Calculated properties

## AB-type thermal ALD process for Rh on Rh(211) (A = Rh(cod)Cp, B = O₃), doses: 10 Pa for 2 s then 100 Pa for 10 s, with 5 s purges, cod: 1,5-cyclooctadiene
a mean-field microkinetic model on r2SCAN+rVV10//rev-vdW-DF2 (worse than guessing on published processes) results
remark: this model missed its lab check; depends on steps whose barriers are unknown; every site acts as a step edge in the model; the precursor already loosens a ligand as it lands; the model has no sink for the precursor's carbon, so any that stays limits growth; crowding rests on a rough rule; saturation is unsure, as dense layers rebuild the surface; the slab's lower magnetic state isn't used; no growth of Rh, with solid RhO2 favoured; that may be false, as this functional puts deposition too far uphill
net GPC (Rh, 100 °C): 0.00 atoms/nm²